rVV10 predicts that HfSe2IBr (space group C2) has a mean electron mass of 0.57 m_e.
GGA-PBEsol predicts that Cd$_{3}$PBr$_{2}$Cl (space group #6) has a transverse speed of sound in a polycrystal of 1.259 km/s and an elastic Debye temperature of 132.1 K.
GGA-PBEsol predicts that RhCu2 (space group P-3m1) has an energy of formation of 0.1 eV/atom.
HSE gives ZrNbGaC (space group #187) (remark: without LO-TO splitting) a top optical phonon of 621 cm-1.
revTPSS gives ZrTaAlC (space group #186) a volume of 15 Å³/atom.
GGA-PBEsol predicts that SrBaCu$_{2}$As$_{2}$ (space group #164) has a lowest optical phonon at the zone centre (negative if imaginary) of 77.99 cm⁻¹.
ωB97X predicts that kesterite Ag$_{2}$ZnSiS$_{4}$ has a volume of 21 Å³/atom.
GGA-PBEsol gives VCuAl (space group #107) (at the lattice parameters of TaCuAl) a phonon-limited resistivity at 300 K of 56 μΩ cm.
r²SCAN predicts that NiAu$_{3}$ (space group #139) has a phonon-limited resistivity at 300 K of 3 μΩ cm.
optB88-vdW predicts that LaCd$_{2}$ (space group #227) has a lowest optical phonon at the zone centre (negative if imaginary) of 56.94 cm⁻¹.
r²SCAN gives Mg$_{3}$Zn$_{2}$S$_{3}$Se$_{2}$ (space group #160) a volume of 23 Å³/atom.
SevenNet-l3i5 (machine-learned potential) predicts that Zr$_{4}$PdZn (space group #65) has a volume of 21 Å³/atom.